Simulation summary

We ran HSE06 with spin–orbit coupling on Hg0.1875Mg0.8125S/Zn0.3125Cd0.6875S (substrate: GaAs(001)) and found that its conduction band lineup (Zn0.3125Cd0.6875S measured from Hg0.1875Mg0.8125S) is -0.365 eV, its valence band lineup (Hg0.1875Mg0.8125S measured from Zn0.3125Cd0.6875S) is -0.477 eV, its theoretical energy gap of Hg0.1875Mg0.8125S is 3.195 eV and its theoretical energy gap of Zn0.3125Cd0.6875S is 2.353 eV.
When Si0.09375Ge0.90625/Si0.46875Ge0.53125 (substrate: Ge(110)) is calculated with HSE06 with spin–orbit coupling, the conduction band lineup (Si0.46875Ge0.53125 measured from Si0.09375Ge0.90625) is -0.084 eV, the valence band lineup (Si0.09375Ge0.90625 measured from Si0.46875Ge0.53125) is 0.232 eV, the theoretical energy gap of Si0.09375Ge0.90625 is 0.749 eV and the theoretical energy gap of Si0.46875Ge0.53125 is 0.897 eV.
We ran HSE06 with spin–orbit coupling on AlAs/In0.5Ga0.5As on AlAs(001) and found that its conduction band lineup (In0.5Ga0.5As measured from AlAs) is -0.483 eV, its valence band lineup (AlAs measured from In0.5Ga0.5As) is -0.742 eV, its theoretical energy gap of AlAs is 1.992 eV and its theoretical energy gap of In0.5Ga0.5As is 0.767 eV.
We ran a dielectric-dependent hybrid with spin–orbit coupling on KTaO3/YIn0.75Lu0.25O3 (substrate: Ba0.5Pb0.5TiO3(001)) (remark: this method failed a lab check: barrier for electrons) and found that its conduction band lineup (YIn0.75Lu0.25O3 measured from KTaO3) is 1.686 eV.
We ran a dielectric-dependent hybrid with spin–orbit coupling on β-AlIn0.25Ga0.75O3/β-Al0.5Ga1.5O3 on β-AlIn0.25Ga0.75O3(−201) and found that its conduction band lineup (β-Al0.5Ga1.5O3 measured from β-AlIn0.25Ga0.75O3) is -0.302 eV, its theoretical energy gap of β-AlIn0.25Ga0.75O3 is 5.769 eV and its theoretical energy gap of β-Al0.5Ga1.5O3 is 5.459 eV.
When AlAs0.125Sb0.875/AlP0.0625Sb0.9375 (substrate: InAs(110)) is calculated with HSE06 with spin–orbit coupling, the conduction band lineup (AlP0.0625Sb0.9375 measured from AlAs0.125Sb0.875) is -0.027 eV, the valence band lineup (AlAs0.125Sb0.875 measured from AlP0.0625Sb0.9375) is -0.037 eV, the theoretical energy gap of AlAs0.125Sb0.875 is 1.487 eV and the theoretical energy gap of AlP0.0625Sb0.9375 is 1.424 eV.
We ran HSE06 with spin–orbit coupling on Cd0.125Mg0.875Se/InAs0.5P0.25Sb0.25 on InAs(110) (remark: this method failed a lab check: barrier for electrons) and found that its conduction band lineup (InAs0.5P0.25Sb0.25 measured from Cd0.125Mg0.875Se) is -0.894 eV.
When InP/In0.4375Ga0.5625As (substrate: InP(001)) is calculated with HSE06 with spin–orbit coupling, the conduction band lineup (In0.4375Ga0.5625As measured from InP) is -0.303 eV, the valence band lineup (InP measured from In0.4375Ga0.5625As) is -0.454 eV, the theoretical energy gap of InP is 1.384 eV and the theoretical energy gap of In0.4375Ga0.5625As is 0.627 eV.